Br3CsSr (Pnma), +1% biaxial strain in the (001) plane / SevenNet-0 (machine-learned potential) / average volume per atom 42.7 Å³/atom
VF2 (P42/mnm) / PBE+U / hole effective mass (harmonic mean over directions) 3.101 m_e / maximum local spin moment 2.790 μB
hcp Pd / DFT-PBEsol (remark: doubtful) / ⟨vF⟩ 2.334 10⁵ m/s
AlO3V (R3c), spins alternating (0001) planes / PBE+U / magnetization M 0.00 μ_B/atom
S5TeZr3, two-dimensional crystal / DFT-PBE / mean nearest-neighbour distance 2.589 Å / thickness t measured between outermost atomic centres 3.405 Å / a 3.720 Å / lattice parameter b 19.36 Å / d_avg (Zr site to first-shell neighbours) 2.567 Å
BaSrHfSnO6 (Pmmm), -0.8% uniaxial strain along [010] / DFT-PBE / E(ε) − E(0) 0.641 meV per atom / σ (uniaxial, tension positive) -1.828 GPa
Hf3S8Ti, two-dimensional crystal, +2% biaxial strain in its plane / DFT (r2SCAN) / E(ε) − E(0) 9.253 meV per atom / mean normal membrane stress (tension positive) 1.904 N/m
Bi2SSbTe2 (P-3m1) / DFT (LDA) / DOS near EF (about ±0.2 eV) 0.585 states/eV per atom
I6K2Sn (P4/mnc) / HSE06@PBE / computed minimum direct energy gap 1.302 eV
HfNiO3 (R3c) / DFT (r2SCAN) (remark: doubtful) / CBM effective mass 5.75 m_e
Cu3AsS3 (R3c) / DFT-PBE (remark: doubtful: it includes the strain energy of another functional's geometry) / heat of formation -0.14 eV/atom [experimental value: Cu3AsS3 (phase not stated): formation enthalpy -163.9 kJ/mol (298 K, EMF)]
Sn3SiGe4 (P-43m) / DFT-PBEsol / average volume per atom 26.6 Å³/atom
rutile O2Ti (P42/mnm), +0.75% biaxial strain in the (100) plane / DFT-PBE / unit-cell edge length c 2.986 Å / density ρ 4.127 g cm⁻³ / mean nearest-neighbour distance 1.965 Å / minimum first-shell coordination distance d_min of O 1.965 Å / distance from O to its farthest first-shell neighbor 2.004 Å / strain along the (100) plane normal -0.917 % [experimental value: unstrained O2Ti (rutile, P42/mnm): a = 4.593, c = 2.961 Å, density 4.24 g/cm³ (specific gravity)]
GeSn (P3m1) / DFT-PBEsol (remark: doubtful) / DOS near EF (about ±0.2 eV) 0.150 states/eV per atom
PbSnTe2 (P4/mmm), +0.8% uniaxial strain along [001] / DFT (r2SCAN) / mean lateral strain ε_lat -0.037 %
PbSi4C5 (R3m) / GFN1-xTB (tight binding) / K0 180 GPa